monoclinic HfO2 (P2_1/c), defect pair of a Si dopant on a Hf site and a Nb dopant on a Hf site (Si_{Hf}–Nb_{Hf}), charge -2, spin 1/2, about C1 symmetry, nucleus: O with 1 Si at 1.65 Å, 1 Hf at 2.11 Å and 1 Nb at 2.16 Å, 2.16 Å from the atom with the most spin by HSE (remark: may be spin-contaminated) → oxygen-17 hyperfine interaction tensor eigenvalue closest to zero 38.5 MHz, ¹⁷O principal hyperfine coupling constant (middle by magnitude) 51.0 MHz, oxygen-17 hyperfine interaction tensor eigenvalue farthest from zero 78.1 MHz, core-polarization contribution to the ¹⁷O isotropic hyperfine coupling constant -4.14 MHz